In_Hf defect near the interface between amorphous HfO2 and the amorphous In3GaZn2O8 beneath it (5.7 Å deep in the a-HfO2 layer measured from interface 1, bonded to 6 O) was studied in r²SCAN (remark: one site in one model; shallow levels aren't counted), where its Fermi-level-independent charge state in the band gap of amorphous In3GaZn2O8 equals -1 e.
Within HISS, In_Al defect near the interface between amorphous Al2O3 and the amorphous In3GaZn2O8 beneath it (4.5 Å deep in the a-Al2O3 layer measured from interface 2, bonded to 5 O) (remark: one site in one model; shallow levels aren't counted) is found to have a Fermi-level-independent charge state in the band gap of amorphous In3GaZn2O8 of 0.00 e.